Calculated properties

RbLiZnO2 (P3m1) by MACE-MPA-0 (machine-learned potential) => energy of formation -1.53 eV per atom
Nb6TeSe (Pm-3, No. 200) by HSE06 => density of states within about 0.4 eV of the Fermi level 0.450 states/eV per atom, shear modulus (Hill average) 94.77 GPa, Young's modulus (Hill average) 240.7 GPa, highest zone-centre vibration of the computed cell 284.8 cm⁻¹, energy of mixing from Nb3Te and Nb3Se in the Pm-3n structure 17.17 meV/atom, Poisson's ratio (Hill average) 0.270
CdHg4S5 (Imm2) by PET-OMat-S (machine-learned potential) => volume 26.8 Å³ per atom
In2AlGaS4 (C2) by r2SCAN => mean electron mass 0.25 electron masses
defect zinc blende Si3P4, +1.5% biaxial strain in the (110) plane by vdW-DF => energy relative to the unstrained cell 4.234 meV/atom, mean in-plane stress, positive in tension 2.247 GPa
Cs2YScS4 (P-3m1, No. 164) by HSE03 => calculated band gap 2.69 eV
In6AlAs7 (I-4m2), on the lattice of In6AlP7 by r2SCAN => mean distance to the nearest neighbour 2.520 Å, mean distance from the As site to its 4 nearest neighbours 2.531 Å
BaSrCu2As2 (P-3m1, No. 164) by HSE06 => energy of formation -0.93 eV per atom
Sc4InSiC2 (P-6m2, No. 187) by PBEsol => elastic constant C33 201.2 GPa, elastic constant C44 53.71 GPa, Poisson's ratio (Hill average) 0.237, longitudinal speed of sound in a polycrystal 6.573 km/s, transverse speed of sound in a polycrystal 3.861 km/s, elastic Debye temperature 495.6 K
Sn2PbSSeTe (I4mm, No. 107) by LDA (remark: doubtful: it includes the strain energy of another functional's geometry) => energy of mixing from Pb3SSeTe and Sn3SSeTe in the I4mm structure -11.58 meV/atom
MnNi7 (Fm-3m) by r2SCAN => energy of formation -0.09 eV per atom
Cs2YbCl4 (I4/mmm, No. 139), +1.5% biaxial strain in the (001) plane by r2SCAN => energy relative to the unstrained cell 2.345 meV/atom, mean in-plane stress, positive in tension 0.674 GPa
PbZn3S2Se2 (Pm, No. 6) by HSE06 => energy of formation -0.73 eV per atom
HfPtPdCu (I-4m2, No. 119), +0.8% biaxial strain in the (001) plane by r2SCAN (remark: without LO-TO splitting) => top optical phonon 178 cm⁻¹
Mg6SeSTe4 (C2/m, No. 12) by HSE06 => energy of formation -1.10 eV per atom
Cs2BaCaZnSe4 (Cm) by HSE06 => calculated band gap 2.54 eV